First-principles data

According to GGA-PBEsol, a (100) film of MoCo2Pt (about 7 Å thick, with Rh for the outermost Co) has a mean nearest-neighbor separation of 2.516 Å, a thickness excluding van der Waals radii of 5.670 Å and a nearest-neighbor distance between a substituted site and the rest of the film of 2.502 Å.

According to LDA, a (10-10) film of RuZn2Si (about 10 Å thick (on the ordered crystal's own axes)) (remark: doubtful) has a DOS near E_F (about ±0.2 eV) of 0.430 states/eV per atom.

According to TM, Nb2MoCN2 [P3m1] has a DOS near E_F (about ±0.4 eV) of 0.219 states/eV per atom.

According to r²SCAN, a neutral Au vacancy (V_Au) in Au2MgO4 [C2/c] (28-atom supercell) has a net spin magnetic moment per cell of 3 Bohr magnetons and a max. atomic spin moment m_s of 0.716 Bohr magnetons.

At the r²SCAN level, the (10-10) Pd2RhY3Mg3 surface [P-62m] (thickness t = 6.3 Å) shows a γ_surf of 1.20 J/m2.

At the HSE level, the (110) Y5P4S surface [I4/m] (thickness t = 12.5 Å) (remark: doubtful: it includes the strain energy of another functional's geometry) shows a γ_surf of 1.33 J/m2.

According to r²SCAN, the (10-10) SnZnCa surface [P63mc] (thickness t = 4.0 Å) has an E_vac − E_F of 3.46 eV.

According to HSE, a Pb atom occupying a Sn lattice site (Pb_Sn) in SnAu2BaS4 [C2221] (1/4 substitution) has an a of 6.686 Å, a lattice constant b of 11.29 Å, a c of 11.26 Å, a ⟨d⟩ from the doped site to its 4 NNs of 2.529 Å and a per-atom volume change ΔV/V_0 of 0.360 %.

At the HSE level, the (10-10) Pt3GeBi5 surface [P31m] (thickness t = 5.7 Å) shows an E_vac − E_F of 4.09 eV.

According to HLE17, V2MgCa2O8 [R-3m] has a CBM effective mass of 3.06 m0.

According to PBEsol+D3, NaAgTeI6 [R3] has an isotropic shear modulus μ (Hill approximation) of 9.69 GPa, a Young's modulus E in the Hill approximation of 25.12 GPa, a frequency of the highest optical mode at Γ in the computed cell of 176.3 cm^-1, a mixing enthalpy with respect to R-3 Ag2TeI6 and R-3 Na2TeI6 of 3.999 meV atom⁻¹ and a ν (Hill average) of 0.296.

At the TASK level, the (101) Al2Sr3O6 surface [I4/mmm] (thickness t = 3.7 Å) shows an E_vac − E_VBM of 4.75 eV.